U5Si4 (uranium silicide) (space group P6/mmm, no. 191)
functional: DFT-r2SCAN
net magnetic moment μ: 0.00 Bohr magnetons per atom